Simulation summary

* GdCN2Cl (P21/m): HSE06 hybrid DFT calculated min. direct gap 4.95 eV, calculated E_g (with SOC) 4.45 eV
* In2MgN2 (P63/mmc): HSE06 hybrid DFT calculated min. direct gap 1.21 eV